compound, symmetry, case, functional, remark, highest phonon wavenumber at q = 0 (without LO–TO splitting) [1/cm]
trigonal SnPtS2Se2, P3m1, -, rVV10, without LO-TO splitting, 310
Zn3Ag, Cmmm, on the lattice of Cd3Ag, r2SCAN, without LO-TO splitting, 71